Calculated properties

crystal & case & functional & remark & vacancy-mechanism activation energy referenced to Ru self-diffusion, ΔEm − Eb with Eb positive for attraction [eV] \\
\hline
W_Ru in a-Ru50Ti50 & arithmetic mean over sites & RPBE on r2SCAN geometries & the same calculation in r2SCAN missed its lab check; a learned potential made the glass; sites were chosen for an easy hop of the host's atom & 0.11 \\